Calculated properties

Compound	Symmetry	Method	Mean atomic volume [Å³/atom]
SnTiCs2O4	Pmmn, no. 59	DFT (r2SCAN)	21.4